Computed values

* C8H32B6CrO2 (space group P2_1/c), 1.5 GPa: r2SCAN+rVV10 (remark: not the ground state; doubtful: the cells may be in different spin or electronic states, so their differences needn't come from the stated change) largest atomic spin magnetic moment 3.087 μ_B
* Ca2NiN2 (space group I4/mmm), +3.6% [001]/[110] shear strain: LDA+U largest atomic spin magnetic moment 1.188 μ_B